| Formula | Symmetry | Case | Functional | Remark | Result |
|---|---|---|---|---|---|
| Pca2_1 HfO2 (100) slab in vacuum (6 cation layers) | - | polar along c, 1 × (2 N in place of 3 O) on each face of the 25 Å² cell | r2SCAN+rVV10 | not checked against measurements | polar displacement in the middle of the film as a fraction of the bulk value, along the bulk displacement direction 83 %; magnitude of the in-plane cation–anion polar displacement at the film center 0.242 Å |
| ordered Hf0.5Zr0.5O2 | Pc, No. 7 | W–H defect pair (W(Hf)–H(i)), polar orthorhombic phase, Hf and Zr in alternate (001) planes, charge +1, spin 1, about C1 symmetry, nucleus: O with 1 H at 0.97 Å, 1 W at 2.13 Å, 1 Hf at 2.27 Å and 1 Zr at 2.36 Å, 2.13 Å from the atom with the most spin | HSE06 hybrid DFT | - | ¹⁷O A_iso 2.90 MHz; uniaxial hyperfine constant b of the oxygen-17 nucleus (A∥ = a + 2b) 1.24 MHz; ¹⁷O quadrupole coupling constant -5.71 MHz; electric field gradient asymmetry parameter 0.44; local spin population from Voronoi analysis 0.045 electrons; s contribution to the site's PAW-sphere spin magnetisation -0.001 electrons |
| amorphous Al2O3 with 7.2 OH groups/nm² | - | Mo atom (in C12H31MoN4; bonded to 4 N, and to O of the surface) of reacted Mo(NtBu)2(NMe2)2 (turned into C12H31MoN4 (with H from the slab, on O)), coverage = 0.45/nm2 | PBEsol ΔSCF on r2SCAN+rVV10 geometries | its lab check passed, but had no case like this; one small patch, and a learned potential made the glass; the surface is metastable, as it has a lower form; its calibration, in a metal, may not carry over; other products may be lower; less sure for a transition metal in a compound | BE(Mo 3d5/2) relative to E_vac of the surface prior to adsorption (single-line experimental calibration) 235.57 eV |
| a-HfO2/a-Al2O3 stack | - | Hf atom (bonded to 1 H at 1.91 Å and 6 O at 2.04 to 2.19 Å; bonded to the added H; 3.3 Å into the amorphous HfO2 from the interface) at interstitial H (charge -1; 3.5 Å into the amorphous HfO2 from the interface) in a stack | HSE06 ΔSCF | atoms' shifts narrowly missed their lab check; one small model of the interface; includes a wider rearrangement of the stack; the frozen core made Hf's shifts 21% too large in test molecules | Hf 4f core-electron binding energy shift (ΔCEBE), zeroed at the interior average of the amorphous HfO2 film without the defect -0.59 eV |
| tungsten disilicide (WSi2) | I4/mmm, No. 139 | stoichiometric compound | r2SCAN + transition-state theory with r2SCAN vibrations | this method missed its lab check on diffusion in compounds; uses lower magnetic states in which it wasn't relaxed; may not be converged with the cell's size; a lower path may exist | Arrhenius activation energy of the basal-plane mass-transport diffusion coefficient of W (not the tracer coefficient) at 300 °C 6.65 eV; common logarithm of the basal-plane net-transport diffusivity (not the tracer value) of tungsten in cm²/s at 100 °C -88.8; common logarithm of the basal-plane net-transport diffusivity (not the tracer value) of tungsten in cm²/s at 300 °C -57.5; common logarithm of the basal-plane net-transport diffusivity (not the tracer value) of tungsten in cm²/s at 400 °C -48.8; frequency factor D_0 for net tungsten transport perpendicular to the c axis (not tracer diffusion) 8 cm²/s; basal-plane activation volume ΔV* of the net-transport diffusion coefficient of W (not the tracer coefficient) 1.31 atomic volumes |
| GaMe3 adsorbed on α-cristobalite SiO2(101) with 4.9 Cl per nm² | - | coverage 0.61 per nm², reacted: split into GaC2H6Cl (with Cl from the surface, unbound) and CH3 (on Si), 1 Ga-C bond opened | RPBE-D3//r2SCAN+rVV10 | not checked against measurements; other products may be lower | reactive chemisorption energy, gas-phase reference (negative = exothermic) -1.08 eV |
| germanium at the coincidence-lattice interface of iridium (111) with the oxygen-terminated (0001) face of α-quartz SiO2 | - | areal solute density 1/0.83 nm⁻², commensurate 13:4 surface cells, θ = 13.9°, ε(SiO2) = -0.4%, -0.4% | r2SCAN meta-GGA | this method missed its lab check; an idealized interface, with no sites tried inside the SiO2; the partner has distorted; may depend strongly on the coverage; the fracture surfaces are metastable; the bare oxygen-rich face may have a lower form | Rice-Wang change in work of separation per solute atom, solute on the Ir fracture surface (negative if embrittling) 0.11 eV; ΔW_sep per unit area, solute staying with the Ir slab on separation 0.02 J/m² |
| reaction Al(CH3CH(CH2)CH3)3Cl* → Al(CH3CH(CH2)CH3)2Cl* + CH3CH(CH2)CH3* on Al/Cu-terminated η2-CuAl(001) (axes b < c < a) | - | - | RPBE//rev-vdW-DF2 | - | transition-state energy relative to the adsorbed reactant 0.77 eV |
| bare 4H-SiC(11-20) | - | C atom (bonded to H and 2 C; one of 2 alike) of intact adsorbed pyridine, coverage = 0.93/nm2 | r2SCAN ΔSCF on r2SCAN+rVV10 geometries | - | BE(C 1s) relative to E_vac of the surface prior to adsorption (single-line experimental calibration) 289.18 eV; binding energy offset of the carbon 1s photoemission peak from the substrate's own peak 1.37 eV; initial-state part of BE(C 1s) − BE(substrate C 1s) 0.49 eV; C 1s core-level shift from the substrate line (final-state part only) 0.88 eV |
| anatase TiO2(001) hydroxylated to 4.7 terminal OH groups/nm² | - | C atom (in C4H11O3Ti; bonded to 2 H, O and C; one of 2 alike) of the adsorbed product of the step O-Ti(OEt)3* + H2O → O-Ti(OH)(OEt)2* + EtOH (earlier: Ti(OEt)4 monomer binds at O-H and loses OEt as EtOH), coverage = 0.78/nm2 | PBEsol ΔSCF on r2SCAN+rVV10 geometries | not checked against measurements; the real surface's full reconstruction is left out; the product may have lower forms | core-level C 1s binding-energy shift (relative to C bonded to 2 H, O and C in gaseous Ti(OEt)4) -0.30 eV |
| a-In–Ga–Zn–O with cation ratio In:Ga:Zn = 1:4:1 | - | Ga atom (neighbours O at 1.85, 1.86, 1.86 and 1.89 Å; nearest metal Ga at 3.17 Å; 4.64 Å from the defect) at an O vacancy holding one H (charge 0; as H on metal; the missing O was bonded to 3 Ga; nearest metals Ga at 1.8 Å, Ga at 2.1 Å, Ga at 2.3 Å, Zn at 2.8 Å and Ga at 3.1 Å) | HSE06 on r2SCAN geometries | a learned potential made the glass; this form is never the stable one in HSE06 | atomic s spin population ρ_s in the PAW sphere 0.007 electrons; l = 1 projected spin population in the atom's PAW augmentation sphere 0.005 electrons; d-orbital spin population in the atom's PAW sphere 0.001 electrons |
| parallel bilayer of MgBr2 midway between AbC AbC and AbC BcA stacking | - | stacking written from the bottom layer up, anion sites capitalized | rev-vdW-DF2 | not checked against measurements; sensitive to the choice of valence shells | stacking energy relative to AbC AbC 11.95 meV per unit cell; vertical separation between the closest atomic planes of neighboring layers 3.367 Å |
| magnesia (MgO) | Fm-3m, No. 225 | Al–Ga defect pair (Al(Mg)–Ga(Mg)), most stable configuration of each charge state | HSE06 hybrid DFT | the pair may not be bound; not checked against measurements | min eig(P_ij), elastic dipole tensor, q = +2, E_F − E_VBM = 0 (positive for expansion) -3.1 eV; P_2 (principal elastic dipole components ordered P_1 ≤ P_2 ≤ P_3, positive = expansive), q = +2, E_F = E_VBM -2.8 eV; maximum principal elastic dipole, charge +2, E_F − E_VBM = 0 (positive for expansion) -1.9 eV |
| CaTiO3 (perovskite, 8 f.u. cell, 1 Zn in place of Ti, 2 La in place of Ca) | - | most favorable arrangement found, cell and ions relaxed, space group P1, referred to pseudo-cubic axes a ≤ b ≤ c | r2SCAN+rVV10 | not checked against measurements; the perovskite cell's tilts and polarity may come from its cation order; the cell is polar, so this may be a frozen ferroelectric's response; includes local shifts around the defects | ionic polarization calculated from formal charges 8.7 μC/cm2 |
| monoclinic zirconium oxide | - | Hf–Ta defect pair (Hf(Zr)–Ta(Zr)), charge 0, spin 1/2, about C1 symmetry, nucleus: O with 1 Ta at 2.04 Å and 2 Zr at 2.05 to 2.18 Å, 2.04 Å from the atom with the most spin | PBEsol on HSE06 geometries | - | ¹⁷O A_iso 3.56 MHz; uniaxial hyperfine constant b of the oxygen-17 nucleus (A∥ = a + 2b) -1.76 MHz; ¹⁷O quadrupole coupling constant -1.22 MHz; local spin population from Voronoi analysis 0.025 electrons |
| dissociation of surface-bound cyclo[CH(SiCl)CHCHCHCH] into cyclo[CH(Si)CHCHCHCH]* and Cl* on Mo5Si3(110) terminated by Si | - | - | optB88-vdW//rev-vdW-DF2 | not checked against measurements | energy change of the surface reaction, each species adsorbed on its own -0.25 eV |
| gas-phase reaction LaCp2(NiPr2) → LaCp2 + NiPr2 | - | - | a collision-limit estimate on ωB97M(2)//PBE0-D3(BJ) | not checked against measurements | upper limit of log10 k∞ (k∞ in s⁻¹) at 200 °C -17.9; upper limit of log10 k∞ (k∞ in s⁻¹) at 300 °C -11.1; upper limit of log10 k∞ (k∞ in s⁻¹) at 400 °C -6.3 |
| the reaction Mo(acac)3* → Mo(CH3C(O)CC(CH3)O)(acac)2* + H* on Mo(110) precovered with 1.1 acac per nm² | - | 1.75 nm² cell, acac: acetylacetonate | harmonic transition-state theory on optB88-vdW//rev-vdW-DF2 | the same calculation in rev-vdW-DF2 missed its lab check on clean surfaces' barriers; the layer rearranges into a higher form than its reference, and a lower one may exist; the search may have missed a lower arrangement of the layer; may be too fast, as any rise to the separated fragments isn't counted | log10 of the forward rate coefficient in s⁻¹ at 200 °C 10.4; log10 of the forward rate coefficient in s⁻¹ at 300 °C 11.0; log10 of the forward rate coefficient in s⁻¹ at 400 °C 11.4; log10 of the reactive sticking coefficient at 300 °C, neglecting site blocking by the layer 0.0 |
| shorted capacitor of tetragonal (P4mm) PbTiO3 (001) on SrO-ended SrRuO3(001) and under Al(001) | - | 17 cation planes terminated by TiO2, cubic perovskite SrRuO3 and fcc Al electrodes strained to the film, abrupt, single domain, P pointing away from the top electrode | PBEsol with a finer k-mesh on r2SCAN+rVV10 geometries | the same calculation in HSE06 missed its lab check; an electrode reconstructed; carriers spilled into the film in r2SCAN+rVV10, so barriers and fields reflect a pinned band edge, not the interface | electron Schottky barrier height with polarization pointing away from the interface -0.07 eV; Φ_n (P pointing toward the interface) -0.17 eV; hole SBH at the interface on the tail side of the polarization vector 1.72 eV; hole barrier height for polarization directed toward the interface 1.82 eV |
| Ga-Zn-O in the amorphous phase (Ga:Zn at. ratio 2:1) | - | O atom (neighbours Ga at 1.85 Å (which has 4 O), Ga at 1.92 Å (4 O), Zn at 1.95 Å (3 O); 1.98 Å from the defect) at an O vacancy (charge +2; the missing O was bonded to 2 Ga and 1 Zn; nearest metals Ga at 2.3 Å, Zn at 2.3 Å, Ga at 2.4 Å, Ga at 3.1 Å and Ga at 3.4 Å) | r2SCAN ΔSCF | not checked against measurements; a learned potential made the glass; without the cell's charged background, about 0.2 eV higher per unit of positive charge | ΔBE(O 1s) relative to the O mean in the defect-free film 0.45 eV |
| polar Pca2₁ phase of Hf0.5Zr0.5O2 with 12.5 cat.% Y and F on 6.25% of anion sites | - | no applied stress, random alloy modelled by one Hf14Zr14Y4O60F4 SQS, single-domain, axis convention: 1 the longest axis, 3 parallel to P on the fluorite-referenced branch | r2SCAN meta-GGA | not checked against measurements | piezoelectric coefficient d33 -1.7 pm/V; piezoelectric coefficient d31 -3.5 pm/V; piezoelectric coefficient d32 -1.9 pm/V; piezoelectric coefficient d15 -3.3 pm/V; piezoelectric coefficient d24 7.4 pm/V; film piezoelectric modulus d33,f under substrate clamping, along c -3.28 pm/V |
| a-SiO2 (1 OH per 6 Si, Si36O75H6 supercell) | - | reaction Si-OH + CH3OH → Si-OCH3 + H2O of one molecule with one Si-OH bond, at one 1.61 Å bond picked as typical, with the attacked Si bonded to 4 O, and the leaving O to 1 H and 1 Si at an angle of 127° to the bond, in the product | r2SCAN+rVV10 | the glass is a bond-switching model | d(Si–O) between the attacked atom and the O from the molecule 1.62 Å |
| SiH3N(CH3)2 adsorbed on Co/Si-terminated CoSi(100) precovered with 3.4 N(CH3)2 per nm² | - | 1.17 nm² cell | rev-vdW-DF2 | the layer rearranges into a higher form than its reference, and a lower one may exist; it may split as it lands | d_max(Si-H) within the adsorbate 1.80 Å |
| wurtzite Al0.67Sc0.33N with 8.33% Ca and 8.33% Ti on the cation sublattice | - | zero pressure, one Al24Sc16Ti4Ca4N48 SQS | HSE06 hybrid DFT | - | clamped static relative permittivity perpendicular to the c axis 10.22; static relative permittivity ε_r along c at constant strain 14.92 |
| CdTe:Sb (F-43m, N_Sb = 4.5×10²⁰ cm⁻³, 3.12% of Te sites) | - | neutral dopant repeated periodically, cell clamped at the dopant-free r2SCAN+rVV10 lattice, SO coupling ignored | r2SCAN meta-GGA | the same calculation in HSE06 missed its lab check | calculated doping-induced band gap change between the host-like band edges -0.085 eV |
| O vacancy near the interface of orthorhombic HfO2(100) on amorphous SiO2 | - | 1.9 Å into the amorphous SiO2 from interface 1, total charge 0, reaction: Si-Si + H2 → Si-H + H-Si | r2SCAN+rVV10 | one path at one site in one model; may include a change elsewhere in the stack; not checked against measurements | forward barrier height 2.39 eV |
| vacancy on a Si site near the interface of pseudomorphic Si on Si0.75Ge0.25(001) | - | distance into Si0.75Ge0.25 from interface 1: 7.6 Å, first coordination shell of 1 Ge and 3 Si | r2SCAN meta-GGA | one site in one model; one charge is only metastable; a broken-symmetry spin state; the same calculation in HSE06 missed its lab check | ε(+1/0) − E_VBM, Si0.75Ge0.25 -0.09 eV |
| gallium on the arsenic site near the interface of Al2O3 on cation-terminated In0.5Ga0.5As(001) | - | 4.7 Å deep in In0.5Ga0.5As from its bottom cation-terminated (001) interface with Al2O3 (interface 2), site with 2 Ga and 2 In nearest neighbors | r2SCAN meta-GGA | one site in one model; one charge is only metastable; not converged with the cell's size; the same calculation in HSE06 missed its lab check | ε(+2/+1) − E_VBM, In0.5Ga0.5As -0.43 eV; ε(+1/0) − E_VBM, In0.5Ga0.5As -0.20 eV |
| a-In2O3 | - | O atom (neighbours In at 2.11 Å (which has 6 O), In at 2.13 Å (6 O), In at 2.20 Å (5 O), In at 2.35 Å (6 O); 2.3 Å from the defect) at an O vacancy (charge +2; the missing O was bonded to 4 In; nearest metals In at 2.1 Å, In at 2.3 Å, In at 2.6 Å, In at 2.7 Å and In at 3.3 Å) | r2SCAN meta-GGA | such values missed their lab check; a learned potential made the glass | ¹⁷O quadrupole coupling C_Q (eQV_zz/h) 0.67 MHz; quadrupolar asymmetry parameter η_Q 0.46 |
| one F atom on free-standing graphene with a trivacancy | - | - | HSE06-D3(BJ) on r2SCAN+rVV10 geometries | r2SCAN+rVV10 missed the one such barrier measured; only between two bound sites, not for getting free; leaving the opening costs more; partly strain, at r2SCAN+rVV10's lattice constant | activation energy for crossing the sheet from the site where it lands 0.10 eV |
| Hf2Si2O5N2 (amorphous) | - | reaction Hf-O + H2 → Hf-H + H-O of one molecule with one Hf-O bond, at one 2.33 Å bond picked as typical, with the attacked Hf bonded to 5 O and 2 N, and the leaving O to 1 Si and 2 Hf at angles of 87° and 108° to the bond, with the molecule beside it, before it reacts | r2SCAN+rVV10 | a learned potential made the glass | d(Hf–O) between the attacked and leaving atoms 2.34 Å; internuclear distance r between the target hafnium and the molecule's hydrogen atom that attacks it 3.47 Å; distance d(H–H) between the molecule's attacking atom and the atom being transferred 0.76 Å; distance d(O–H) between the leaving and transferred atoms 1.98 Å |
| clean β-Si3N4(0001) surface | - | intact adsorbed B2H6, coverage = 0.67/nm2 | r2SCAN on r2SCAN+rVV10 geometries | the surface is metastable, as it has a lower form; at best metastable, as a reacted form is lower | adsorbate-induced vacuum level shift relative to the adsorbate-free surface -0.43 eV |